DFT results

[MACE-MPA-0 (machine-learned potential)] Ti4PtAg in No. 123: heat of formation = -0.37 eV atom⁻¹
[r2SCAN+rVV10] H2Sn2SOI2 in No. 8: orientationally averaged effective hole mass (harmonic average) = 0.962 mₑ